Calculated properties

Task: estimate the r2SCAN-D4//ωB97X-D3(BJ) result for gaseous AlH3(PMe3) (name: trihydrido(trimethylphosphine)aluminium) (remark: not checked against measurements; the ion is at best metastable; a dipole-bound anion wouldn't show in this basis).
Answer: adiabatic electron affinity (the anion is in loosely held pieces) -0.41 eV

Q: What does CCSD(T)//ωB97X-D3(BJ) give for gaseous RuMe2 (name: dimethylruthenium) (remark: not checked against measurements; a ground state's spin is unsure)?
A: The adiabatic electron affinity is 1.14 eV and the anion vertical detachment energy is 1.71 eV.

Task: estimate the r2SCAN-D4//ωB97X-D3(BJ) result for gaseous NbH (name: niobium monohydride) (remark: not checked against measurements; a ground state's spin is unsure).
Answer: adiabatic electron affinity 0.53 eV and anion vertical detachment energy 0.53 eV

Q: What does CCSD(T)//ωB97X-D3(BJ) give for gaseous TaHCl2 (name: dichlorohydridotantalum) (remark: not checked against measurements; a ground state's spin is unsure)?
A: The adiabatic electron affinity is 1.07 eV and the anion vertical detachment energy is 1.45 eV.

Task: estimate the ωB97M-V//ωB97X-D3(BJ) result for gaseous Zr(MeCp)2(OMe) (name: methoxobis(methylcyclopentadienyl)zirconium) (remark: not checked against measurements; more diffuse functions might bind the anion more).
Answer: adiabatic electron affinity 0.08 eV and anion vertical detachment energy 0.17 eV

Task: estimate the CCSD(T)//ωB97X-D3(BJ) result for gaseous (SiF3)2O (name: hexafluorodisiloxane) (remark: the ion is at best metastable).
Answer: adiabatic electron affinity -0.17 eV

Task: estimate the PBE0-D3(BJ)//ωB97X-D3(BJ) result for gaseous Al(NEt2)3 (name: tris(diethylamido)aluminium) (remark: not checked against measurements; the ion is at best metastable).
Answer: adiabatic electron affinity -0.07 eV and anion vertical detachment energy 0.86 eV

Q: What does r2SCAN-D4//ωB97X-D3(BJ) give for gaseous Mo(NtBu)Cl2 (name: (tert-butylimido)dichloromolybdenum) (remark: not checked against measurements; a ground state's spin is unsure)?
A: The adiabatic electron affinity is 1.36 eV and the anion vertical detachment energy is 1.38 eV.